With r2SCAN+U, we obtain for LiGaUBr$_6$ in P$\bar{3}$1c, trigonal a magnetisation μ$_{0M}$ of 0.079 T. Calculations on SrPbU$_2$O$_8$ in R$\bar{3}$m, rhombohedral with r2SCAN meta-GGA yield a Bader partial charge averaged over Sr sites of 1.64 e, a Bader partial charge averaged over Pb sites of 1.51 e, a Bader partial charge averaged over U sites of 2.99 e and a Bader partial charge averaged over O sites of -1.14 e. Calculations on NaPdH2F8 in P-1 with r2SCAN+rVV10 yield an effective mass of electrons (10° from the normal to the a–c plane) of 3.4 m_0 and an electron effective mass at 8° from the a axis of 12 m_0. With r2SCAN meta-GGA, we obtain for Ca2ZrO4 in Pbam a m$_e$* of 1.00 m_0. Calculations on CsRbTiS$_3$ in C2/m, monoclinic with r2SCAN+rVV10 yield an electron effective mass along b of 1.6 m_0 and an effective mass of electrons at an angle of 14° to the normal of the ab plane of 41 m_0. With r2SCAN meta-GGA, we obtain for SrCaPtAu in F$\bar{4}$3m, cubic a D(E$_F$) of 0.53 per eV per atom. Calculations on RbGaSnTe$_3$ in Cmcm, orthorhombic with r2SCAN+rVV10 yield a Fermi-level DOS including spin-orbit effects of 0.06 per eV per atom. Calculations on Sc$_4$TiZn$_5$ in P4/mmm, tetragonal with r2SCAN meta-GGA yield an EFG V$_{zz}$ (Ti) of 0.90 ×10²¹ V/m², an EFG asymmetry parameter η at the Ti site of 0.97, an absolute value of the nuclear quadrupole coupling constant of titanium of 5.35 MHz and a highest-frequency Ti NQR line of 1.03 MHz. Calculations on NaFe$_2$(SO$_3$)$_2$(OH)·H$_2$O in P$\bar{1}$, triclinic with r2SCAN+U+rVV10 yield an enthalpy of formation of -1.44 eV atom⁻¹. With r2SCAN meta-GGA, we obtain for Pd$_8$InGe$_2$ in C2/m, monoclinic a reflectivity at 450 nm of 50 %, a reflectivity at 550 nm of 55 %, a reflectivity at 633 nm of 60 % and a reflectivity at 650 nm of 61 %. With r2SCAN+rVV10, we obtain for HfVTe$_4$ in P2/m, monoclinic a Fermi-level DOS including spin-orbit effects of 0.36 per eV per atom. Calculations on ZrCu4Zn in F-43m with r2SCAN meta-GGA (remark: metallic, and in good metals electrons carry most of the heat) yield a Wiedemann–Franz electronic thermal conductivity at 300 K of 16 W/mK, a ratio of bulk modulus to shear modulus of 2.28, a longitudinal wave speed c$_L$ of 5.30 km s⁻¹, a shear wave velocity of 2.79 km s⁻¹, a mean acoustic wave velocity of 3.12 km s⁻¹, a Debye temperature of 389 K and a theoretical minimum κ$_L$ of 1.1 W/mK. Calculations on PdCuZn in I4mm, tetragonal with r2SCAN meta-GGA yield a reflectivity at 450 nm of 56 %, a reflectivity at 550 nm of 62 %, a reflectivity at 633 nm of 66 % and a reflectivity at 650 nm of 68 %. Calculations on CsKPtSe2 in Imm2 with r2SCAN meta-GGA yield an electronic band gap at the r2SCAN level without SOC of 1.26 eV. Calculations on Y$_2$Mg$_3$Cu$_4$ in C2/m, monoclinic with r2SCAN meta-GGA (remark: metallic, and in good metals electrons carry most of the heat) yield a ratio of bulk modulus to shear modulus of 2.83, a longitudinal wave speed c$_L$ of 4.50 km s⁻¹, a shear wave velocity of 2.21 km s⁻¹, a mean acoustic wave velocity of 2.48 km s⁻¹, a Debye temperature of 276 K and a theoretical minimum κ$_L$ of 0.69 W/mK. With r2SCAN+rVV10, we obtain for Er$_2$YbSe$_4$ in Pnma, orthorhombic a Bader partial charge averaged over Er sites of 1.88 e, a Bader partial charge averaged over Yb sites of 1.55 e and a Bader partial charge averaged over Se sites of -1.33 e. With r2SCAN meta-GGA, we obtain for Eu2BN2Br in R-3m a magnetisation μ$_{0M}$ of 1.31 T. With r2SCAN meta-GGA, we obtain for BaGaIrO$_6$ in P312, trigonal an E$_{hull}$ of 83 meV per atom, a cohesive energy of 4.83 eV atom⁻¹, a crystal density of 6.17 g/cc and a heat of formation with spin-orbit effects included of -1.612 eV atom⁻¹. With r2SCAN meta-GGA, we obtain for Ag$_5$F$_6$ in C2/m, monoclinic a silver 4d occupation number per atom of 9.8, a band center ε_4d − E$_F$ of occupied Ag states of -1.72 eV, a fluorine 2p occupation number per atom of 5.7 and a band center ε_2p − E$_F$ of occupied F states of -4.08 eV. With r2SCAN+rVV10, we obtain for AgSbH$_2$F$_8$ in P$\bar{1}$, triclinic an electron effective mass at 13° from [011] of 0.59 m_0, an electron effective mass at 13° from [110] of 0.70 m_0 and an electron effective mass at 22° from [1$\bar{1}$0] of 0.72 m_0. Calculations on CaIrInSn in Amm2 with r2SCAN meta-GGA yield a resistivity–mean free path product along the worst axis of 27.2 ×10⁻¹⁶ Ω m². With r2SCAN+rVV10 shifted to the HSE06 gap, we obtain for K$_3$NdHo$_2$S$_6$ in C2/m, monoclinic a zero-frequency electronic refractive index of 2.16, an ion-clamped dielectric constant of 4.67, a n at 589 nm of 2.26, a double refraction at long wavelengths of 0.108, a birefringence Δn at 589 nm of 0.136 and a ν$_d$ of 15. With r2SCAN meta-GGA, we obtain for La$_3$Ru$_3$Al in Cmcm, orthorhombic a D(E$_F$) of 0.60 per eV per atom. Calculations on Zr2Nb2C3 in C2/m with r2SCAN meta-GGA yield a G-modulus of 140 GPa, a modulus of elasticity of 343 GPa, a Poisson's ratio of 0.22, a crystal density of 6.95 g/cc, a modulus of hydrostatic compression of 205 GPa and a universal elastic anisotropy (A$_U$) of 0.18.